## amorphous Ga-Zn oxide (Ga:Zn = 1:5), O atom (neighbours Zn at 1.91 Å (which has 4 O), Zn at 1.99 Å (4 O), Zn at 2.02 Å (4 O), Zn at 2.49 Å (5 O)), defect-free, quenched sample 7, 1 eV broadening, energy scale calibrated to ZnO's measured peak
r²SCAN with half a core hole results
remark: such values missed their lab check; a learned potential made the glass
X-ray absorption onset E$_{onset}$ at the O K edge (0.25 Mb criterion): 531.26 eV
normalized first moment of the O K-edge XAS spectrum over 528–548 eV: 538.36 eV
O K-edge XAS peak position (1st of 2 peaks): 533.9 eV
photon energy of O K-edge absorption peak 2 of 2: 537.4 eV

## amorphous In-Ga oxide (In:Ga = 1:5), O atom (of a hydroxyl; neighbours Ga at 2.00 Å (which has 5 O), In at 2.23 Å (6 O), Ga at 2.26 Å (6 O); H at 0.981 Å; 0.98 Å from the defect) at interstitial H (charge +1; as a hydroxyl; nearest metals Ga at 2.4 Å, Ga at 2.6 Å, Ga at 2.7 Å, In at 2.8 Å and In at 2.9 Å), 1 eV broadening, energy scale calibrated to ZnO's measured peak
r²SCAN with half a core hole results
remark: such values missed their lab check; a learned potential made the glass
X-ray absorption onset E$_{onset}$ at the O K edge (0.25 Mb criterion): 533.85 eV
normalized first moment of the O K-edge XAS spectrum over 528–548 eV: 540.30 eV
O K-edge XAS peak position (1st of 2 peaks): 536.3 eV
photon energy of O K-edge absorption peak 2 of 2: 539.6 eV

## a-In-Zn-O (cation ratio In:Zn = 1:3), O atom (neighbours Zn at 2.02 Å (which has 4 O), Zn at 2.03 Å (4 O), In at 2.20 Å (5 O), In at 2.24 Å (6 O)), defect-free, quenched sample 6, 1 eV broadening, energy scale calibrated to ZnO's measured peak
r²SCAN with a full core hole results
remark: such values missed their lab check; a learned potential made the glass
X-ray absorption onset E$_{onset}$ at the O K edge (0.25 Mb criterion): 531.49 eV
normalized first moment of the O K-edge XAS spectrum over 528–548 eV: 538.30 eV
O K-edge XAS peak position (1st of 4 peaks): 533.3 eV
photon energy of O K-edge absorption peak 2 of 4: 535.2 eV
photon energy at the 3rd of 4 O K-edge absorption maxima: 537.9 eV
energy of the 4th of 4 peaks in the oxygen K-edge X-ray absorption spectrum: 544.8 eV

## amorphous In-Ga-Zn oxide (In:Ga:Zn = 2:1:1), O atom (neighbours Ga at 1.80 Å (which has 4 O), Zn at 2.07 Å (5 O), In at 2.12 Å (5 O)), defect-free, quenched sample 6, 1 eV broadening, energy scale calibrated to ZnO's measured peak
LAK with a full core hole on r²SCAN geometries results
remark: such values missed their lab check; a learned potential made the glass
X-ray absorption onset E$_{onset}$ at the O K edge (0.25 Mb criterion): 531.73 eV
normalized first moment of the O K-edge XAS spectrum over 528–548 eV: 538.21 eV
O K-edge XAS peak position (1st of 2 peaks): 534.3 eV
photon energy of O K-edge absorption peak 2 of 2: 538.3 eV

## a-In-Ga-O (cation ratio In:Ga = 2:1), O atom (neighbours Ga at 1.93 Å (which has 5 O), In at 2.13 Å (5 O), In at 2.14 Å (5 O); 2.8 Å from the defect) at an O vacancy (charge 0; the missing O was bonded to 2 In and 1 Ga; nearest metals Ga at 1.7 Å, In at 1.9 Å, In at 2.4 Å, In at 3.0 Å and Ga at 3.1 Å), 1 eV broadening, energy scale calibrated to ZnO's measured peak
r²SCAN with half a core hole results
remark: such values missed their lab check; a learned potential made the glass
X-ray absorption onset E$_{onset}$ at the O K edge (0.25 Mb criterion): 530.82 eV
normalized first moment of the O K-edge XAS spectrum over 528–548 eV: 538.77 eV
O K-edge XAS peak position (1st of 5 peaks): 532.3 eV
photon energy of O K-edge absorption peak 2 of 5: 533.8 eV
photon energy at the 3rd of 5 O K-edge absorption maxima: 537.3 eV
energy of the 4th of 5 peaks in the oxygen K-edge X-ray absorption spectrum: 541.1 eV

## amorphous InGaZnO_x (In/Ga/Zn molar ratio 1/2/1), O atom (neighbours Ga at 1.95 Å (which has 4 O), Ga at 1.95 Å (4 O), In at 2.25 Å (5 O), Zn at 2.32 Å (4 O); 1.58 Å from the defect) at an O vacancy (charge +2; the missing O was bonded to 1 In, 1 Ga and 1 Zn; nearest metals Ga at 1.9 Å, Zn at 2.1 Å, In at 3.0 Å, In at 3.1 Å and In at 3.4 Å), 1 eV broadening, energy scale calibrated to ZnO's measured peak
LAK with a full core hole on r²SCAN geometries results
remark: such values missed their lab check; a learned potential made the glass; the structure isn't a minimum in HSE06; includes a lasting rearrangement of the glass
X-ray absorption onset E$_{onset}$ at the O K edge (0.25 Mb criterion): 531.90 eV
normalized first moment of the O K-edge XAS spectrum over 528–548 eV: 538.14 eV
O K-edge XAS peak position (1st of 3 peaks): 534.2 eV
photon energy of O K-edge absorption peak 2 of 3: 537.5 eV
photon energy at the 3rd of 3 O K-edge absorption maxima: 543.1 eV

## a-In-Zn-O (cation ratio In:Zn = 2:1), O atom (of a hydroxyl; neighbours Zn at 1.96 Å (which has 4 O), In at 2.30 Å (6 O), In at 2.30 Å (5 O); H at 0.975 Å; 0.98 Å from the defect) at interstitial H (charge +1; as a hydroxyl; nearest metals In at 2.6 Å, Zn at 2.6 Å, In at 2.7 Å, In at 2.7 Å and In at 3.0 Å), 1 eV broadening, energy scale calibrated to ZnO's measured peak
r²SCAN with a full core hole results
remark: such values missed their lab check; a learned potential made the glass; includes a lasting rearrangement of the glass
X-ray absorption onset E$_{onset}$ at the O K edge (0.25 Mb criterion): 533.32 eV
normalized first moment of the O K-edge XAS spectrum over 528–548 eV: 539.70 eV
O K-edge XAS peak position (1st of 4 peaks): 536.0 eV
photon energy of O K-edge absorption peak 2 of 4: 542.0 eV
photon energy at the 3rd of 4 O K-edge absorption maxima: 544.2 eV
energy of the 4th of 4 peaks in the oxygen K-edge X-ray absorption spectrum: 547.2 eV

## amorphous In-Ga-Zn oxide (In:Ga:Zn = 1:3:2), O atom (neighbours Ga at 1.84 Å (which has 4 O), Ga at 1.90 Å (5 O), In at 2.11 Å (5 O); 2.9 Å from the defect) at an O vacancy (charge +2; the missing O was bonded to 2 Ga and 1 Zn; nearest metals Ga at 1.9 Å, Zn at 2.6 Å, Ga at 2.6 Å, Ga at 3.3 Å and Zn at 3.4 Å), 1 eV broadening, energy scale calibrated to ZnO's measured peak
r²SCAN with a full core hole results
remark: such values missed their lab check; a learned potential made the glass
X-ray absorption onset E$_{onset}$ at the O K edge (0.25 Mb criterion): 532.22 eV
normalized first moment of the O K-edge XAS spectrum over 528–548 eV: 538.64 eV
O K-edge XAS peak position (1st of 5 peaks): 533.9 eV
photon energy of O K-edge absorption peak 2 of 5: 536.5 eV
photon energy at the 3rd of 5 O K-edge absorption maxima: 539.8 eV
energy of the 4th of 5 peaks in the oxygen K-edge X-ray absorption spectrum: 542.3 eV

## amorphous InGaZnO_x (In/Ga/Zn molar ratio 10/1/1), O atom (neighbours In at 2.04 Å (which has 5 O), In at 2.11 Å (5 O), In at 2.14 Å (5 O); 2.62 Å from the defect) at an O vacancy (charge +2; the missing O was bonded to 4 In; nearest metals In at 2.1 Å, In at 2.4 Å, In at 2.4 Å, In at 2.7 Å and In at 3.6 Å), 1 eV broadening, energy scale calibrated to ZnO's measured peak
r²SCAN with half a core hole results
remark: such values missed their lab check; a learned potential made the glass
X-ray absorption onset E$_{onset}$ at the O K edge (0.25 Mb criterion): 530.94 eV
normalized first moment of the O K-edge XAS spectrum over 528–548 eV: 538.39 eV
O K-edge XAS peak position (1st of 4 peaks): 533.8 eV
photon energy of O K-edge absorption peak 2 of 4: 536.4 eV
photon energy at the 3rd of 4 O K-edge absorption maxima: 538.9 eV
energy of the 4th of 4 peaks in the oxygen K-edge X-ray absorption spectrum: 543.1 eV

## amorphous InGaZnO_x (In/Ga/Zn molar ratio 3/2/1), O atom (neighbours Ga at 1.92 Å (which has 5 O), In at 2.09 Å (5 O), In at 2.16 Å (6 O), In at 2.47 Å (5 O); 3.69 Å from the defect) at an O vacancy (charge +2; the missing O was bonded to 2 In and 2 Ga; nearest metals In at 2.2 Å, Ga at 2.2 Å, Ga at 2.3 Å, In at 2.4 Å and In at 3.0 Å), 1 eV broadening, energy scale calibrated to ZnO's measured peak
LAK with a full core hole on r²SCAN geometries results
remark: such values missed their lab check; a learned potential made the glass; includes a lasting rearrangement of the glass
X-ray absorption onset E$_{onset}$ at the O K edge (0.25 Mb criterion): 531.85 eV
normalized first moment of the O K-edge XAS spectrum over 528–548 eV: 538.70 eV
O K-edge XAS peak position (1st of 4 peaks): 533.3 eV
photon energy of O K-edge absorption peak 2 of 4: 536.0 eV
photon energy at the 3rd of 4 O K-edge absorption maxima: 538.1 eV
energy of the 4th of 4 peaks in the oxygen K-edge X-ray absorption spectrum: 546.1 eV

## a-In-Zn-O (cation ratio In:Zn = 1:1), O atom (neighbours Zn at 1.98 Å (which has 4 O), In at 2.15 Å (5 O), In at 2.16 Å (5 O), Zn at 2.20 Å (5 O)), defect-free, quenched sample 6, 1 eV broadening, energy scale calibrated to ZnO's measured peak
r²SCAN with half a core hole results
remark: such values missed their lab check; a learned potential made the glass
X-ray absorption onset E$_{onset}$ at the O K edge (0.25 Mb criterion): 530.96 eV
normalized first moment of the O K-edge XAS spectrum over 528–548 eV: 538.46 eV
O K-edge XAS peak position (1st of 3 peaks): 534.2 eV
photon energy of O K-edge absorption peak 2 of 3: 537.6 eV
photon energy at the 3rd of 3 O K-edge absorption maxima: 545.8 eV

## amorphous In-Ga-Zn oxide (In:Ga:Zn = 1:4:1), O atom (neighbours Ga at 1.92 Å (which has 4 O), Zn at 1.95 Å (4 O), Ga at 2.00 Å (5 O), Ga at 2.01 Å (4 O); 2.87 Å from the defect) at an O vacancy (charge 0; the missing O was bonded to 2 Ga; nearest metals Ga at 1.7 Å, Ga at 1.7 Å, Zn at 2.7 Å, Ga at 2.9 Å and Zn at 3.1 Å), 1 eV broadening, energy scale calibrated to ZnO's measured peak
r²SCAN with a full core hole results
remark: such values missed their lab check; a learned potential made the glass
X-ray absorption onset E$_{onset}$ at the O K edge (0.25 Mb criterion): 532.78 eV
normalized first moment of the O K-edge XAS spectrum over 528–548 eV: 539.08 eV
O K-edge XAS peak position (1st of 2 peaks): 535.1 eV
photon energy of O K-edge absorption peak 2 of 2: 539.4 eV

## a-In-Zn-O (cation ratio In:Zn = 1:2), O atom (neighbours In at 2.09 Å (which has 5 O), In at 2.22 Å (6 O), In at 2.29 Å (6 O), In at 2.31 Å (6 O)), defect-free, quenched sample 6, 1 eV broadening, energy scale calibrated to ZnO's measured peak
r²SCAN with half a core hole results
remark: such values missed their lab check; a learned potential made the glass
X-ray absorption onset E$_{onset}$ at the O K edge (0.25 Mb criterion): 531.08 eV
normalized first moment of the O K-edge XAS spectrum over 528–548 eV: 538.14 eV
O K-edge XAS peak position (1st of 2 peaks): 533.5 eV
photon energy of O K-edge absorption peak 2 of 2: 538.5 eV

## amorphous InGaZnO_x (In/Ga/Zn molar ratio 5/1/3), O atom (neighbours In at 2.05 Å (which has 5 O), Zn at 2.05 Å (4 O), Zn at 2.06 Å (4 O), In at 2.16 Å (5 O); 2.5 Å from the defect) at an O vacancy (charge +2; the missing O was bonded to 2 In and 2 Zn; nearest metals In at 2.3 Å, In at 2.5 Å, Zn at 2.5 Å, Zn at 2.7 Å and Zn at 2.8 Å), 1 eV broadening, energy scale calibrated to ZnO's measured peak
r²SCAN with half a core hole results
remark: such values missed their lab check; a learned potential made the glass; includes a lasting rearrangement of the glass
X-ray absorption onset E$_{onset}$ at the O K edge (0.25 Mb criterion): 531.65 eV
normalized first moment of the O K-edge XAS spectrum over 528–548 eV: 538.53 eV
O K-edge XAS peak position (1st of 3 peaks): 534.3 eV
photon energy of O K-edge absorption peak 2 of 3: 536.3 eV
photon energy at the 3rd of 3 O K-edge absorption maxima: 539.7 eV

## amorphous InGaZnO_x (In/Ga/Zn molar ratio 1/1/4), O atom (neighbours Zn at 1.94 Å (which has 4 O), Zn at 2.02 Å (4 O), Zn at 2.13 Å (3 O), In at 2.15 Å (5 O); 2.59 Å from the defect) at an O vacancy (charge 0; the missing O was bonded to 1 In and 3 Zn; nearest metals Zn at 1.5 Å, Zn at 1.6 Å, Zn at 1.6 Å, In at 2.4 Å and Zn at 3.6 Å), 1 eV broadening, energy scale calibrated to ZnO's measured peak
r²SCAN with a full core hole results
remark: such values missed their lab check; a learned potential made the glass
X-ray absorption onset E$_{onset}$ at the O K edge (0.25 Mb criterion): 531.84 eV
normalized first moment of the O K-edge XAS spectrum over 528–548 eV: 538.47 eV
O K-edge XAS peak position (1st of 2 peaks): 534.4 eV
photon energy of O K-edge absorption peak 2 of 2: 542.3 eV

## a-Ga-Zn-O (cation ratio Ga:Zn = 2:1), O atom (neighbours Ga at 1.81 Å (which has 4 O), Ga at 1.84 Å (4 O), Ga at 1.90 Å (5 O)), defect-free, quenched sample 1, 1 eV broadening, energy scale calibrated to ZnO's measured peak
r²SCAN with half a core hole results
remark: such values missed their lab check; a learned potential made the glass
X-ray absorption onset E$_{onset}$ at the O K edge (0.25 Mb criterion): 533.57 eV
normalized first moment of the O K-edge XAS spectrum over 528–548 eV: 539.55 eV
O K-edge XAS peak position (1st of 2 peaks): 535.7 eV
photon energy of O K-edge absorption peak 2 of 2: 538.4 eV

## amorphous InGaZnO$_{4}$ generated with a cooling rate of 3 K/ps, O atom (neighbours Zn at 1.96 Å (which has 5 O), Zn at 1.99 Å (4 O), Zn at 2.00 Å (4 O), In at 2.21 Å (6 O)), defect-free, quenched sample 6, 1 eV broadening, energy scale calibrated to ZnO's measured peak
LAK with a full core hole on r²SCAN geometries results
remark: such values missed their lab check; a learned potential made the glass
X-ray absorption onset E$_{onset}$ at the O K edge (0.25 Mb criterion): 531.62 eV
normalized first moment of the O K-edge XAS spectrum over 528–548 eV: 538.55 eV
O K-edge XAS peak position (1st of 4 peaks): 533.9 eV
photon energy of O K-edge absorption peak 2 of 4: 537.3 eV
photon energy at the 3rd of 4 O K-edge absorption maxima: 539.4 eV
energy of the 4th of 4 peaks in the oxygen K-edge X-ray absorption spectrum: 542.7 eV

## a-Ga-Zn-O (cation ratio Ga:Zn = 1:1), O atom (neighbours Ga at 1.83 Å (which has 4 O), Zn at 1.97 Å (4 O), Zn at 2.03 Å (5 O)), defect-free, quenched sample 8, rearranged to a lower form, 1 eV broadening, energy scale calibrated to ZnO's measured peak
r²SCAN with a full core hole results
remark: such values missed their lab check; a learned potential made the glass
X-ray absorption onset E$_{onset}$ at the O K edge (0.25 Mb criterion): 531.66 eV
normalized first moment of the O K-edge XAS spectrum over 528–548 eV: 538.43 eV
O K-edge XAS peak position (1st of 4 peaks): 533.7 eV
photon energy of O K-edge absorption peak 2 of 4: 536.0 eV
photon energy at the 3rd of 4 O K-edge absorption maxima: 538.6 eV
energy of the 4th of 4 peaks in the oxygen K-edge X-ray absorption spectrum: 541.0 eV

## amorphous Ga-Zn oxide (Ga:Zn = 1:2), O atom (neighbours Zn at 1.92 Å (which has 3 O), Zn at 1.98 Å (4 O), Zn at 1.99 Å (4 O), Zn at 2.04 Å (4 O)), defect-free, quenched sample 7, 1 eV broadening, energy scale calibrated to ZnO's measured peak
LAK with a full core hole on r²SCAN geometries results
remark: such values missed their lab check; a learned potential made the glass
X-ray absorption onset E$_{onset}$ at the O K edge (0.25 Mb criterion): 532.19 eV
normalized first moment of the O K-edge XAS spectrum over 528–548 eV: 538.81 eV
O K-edge XAS peak position (1st of 3 peaks): 534.2 eV
photon energy of O K-edge absorption peak 2 of 3: 538.4 eV
photon energy at the 3rd of 3 O K-edge absorption maxima: 542.2 eV

## non-crystalline In$_{2}$O$_{3}$, O atom (neighbours In at 2.15 Å (which has 5 O), In at 2.16 Å (6 O), In at 2.25 Å (4 O), In at 2.34 Å (5 O); 2.33 Å from the defect) at an O vacancy (charge 0; the missing O was bonded to 4 In; nearest metals In at 1.7 Å, In at 2.2 Å, In at 2.3 Å, In at 2.6 Å and In at 3.8 Å), 1 eV broadening, energy scale calibrated to ZnO's measured peak
LAK with a full core hole on r²SCAN geometries results
remark: such values missed their lab check; a learned potential made the glass; it may ionize in a larger cell; includes a lasting rearrangement of the glass
X-ray absorption onset E$_{onset}$ at the O K edge (0.25 Mb criterion): 531.01 eV
normalized first moment of the O K-edge XAS spectrum over 528–548 eV: 537.85 eV
O K-edge XAS peak position (1st of 2 peaks): 533.8 eV
photon energy of O K-edge absorption peak 2 of 2: 539.4 eV

## amorphous InGaZnO_x (In/Ga/Zn molar ratio 2/1/3), O atom (neighbours Zn at 1.81 Å (which has 3 O), Zn at 1.85 Å (4 O), Zn at 1.94 Å (4 O)), defect-free, quenched sample 5, 1 eV broadening, energy scale calibrated to ZnO's measured peak
LAK with a full core hole on r²SCAN geometries results
remark: such values missed their lab check; a learned potential made the glass
X-ray absorption onset E$_{onset}$ at the O K edge (0.25 Mb criterion): 531.70 eV
normalized first moment of the O K-edge XAS spectrum over 528–548 eV: 538.93 eV
O K-edge XAS peak position (1st of 3 peaks): 533.3 eV
photon energy of O K-edge absorption peak 2 of 3: 535.6 eV
photon energy at the 3rd of 3 O K-edge absorption maxima: 547.0 eV

## amorphous InGaZnO_x (In/Ga/Zn molar ratio 1/3/6), O atom (neighbours Zn at 1.92 Å (which has 4 O), Zn at 2.03 Å (5 O), Zn at 2.08 Å (4 O), In at 2.24 Å (6 O)), defect-free, quenched sample 5, 1 eV broadening, energy scale calibrated to ZnO's measured peak
r²SCAN with a full core hole results
remark: such values missed their lab check; a learned potential made the glass
X-ray absorption onset E$_{onset}$ at the O K edge (0.25 Mb criterion): 531.85 eV
normalized first moment of the O K-edge XAS spectrum over 528–548 eV: 538.32 eV
O K-edge XAS peak position (1st of 2 peaks): 534.0 eV
photon energy of O K-edge absorption peak 2 of 2: 537.9 eV

## amorphous In-Ga-Zn oxide (In:Ga:Zn = 4:1:1), O atom (neighbours Ga at 1.83 Å (which has 4 O), Zn at 1.95 Å (4 O), In at 2.08 Å (6 O); 1.52 Å from the defect) at an O vacancy (charge +2; the missing O was bonded to 2 In and 1 Ga; nearest metals Ga at 2.2 Å, In at 2.3 Å, In at 2.4 Å, Zn at 3.0 Å and In at 3.0 Å), 1 eV broadening, energy scale calibrated to ZnO's measured peak
r²SCAN with half a core hole results
remark: such values missed their lab check; a learned potential made the glass; includes a lasting rearrangement of the glass
X-ray absorption onset E$_{onset}$ at the O K edge (0.25 Mb criterion): 532.07 eV
normalized first moment of the O K-edge XAS spectrum over 528–548 eV: 539.00 eV
O K-edge XAS peak position (1st of 3 peaks): 536.3 eV
photon energy of O K-edge absorption peak 2 of 3: 541.6 eV
photon energy at the 3rd of 3 O K-edge absorption maxima: 546.4 eV

## amorphous In-Ga-Zn oxide (In:Ga:Zn = 3:1:2), O atom (neighbours Zn at 2.02 Å (which has 4 O), Zn at 2.02 Å (4 O), In at 2.08 Å (5 O), In at 2.10 Å (5 O); 2.67 Å from the defect) at an O vacancy (charge +2; the missing O was bonded to 4 In; nearest metals In at 2.0 Å, In at 2.3 Å, In at 2.4 Å, In at 2.4 Å and Ga at 3.3 Å), 1 eV broadening, energy scale calibrated to ZnO's measured peak
r²SCAN with a full core hole results
remark: such values missed their lab check; a learned potential made the glass; includes a lasting rearrangement of the glass
X-ray absorption onset E$_{onset}$ at the O K edge (0.25 Mb criterion): 530.74 eV
normalized first moment of the O K-edge XAS spectrum over 528–548 eV: 538.39 eV
O K-edge XAS peak position (1st of 5 peaks): 531.0 eV
photon energy of O K-edge absorption peak 2 of 5: 533.9 eV
photon energy at the 3rd of 5 O K-edge absorption maxima: 536.2 eV
energy of the 4th of 5 peaks in the oxygen K-edge X-ray absorption spectrum: 537.8 eV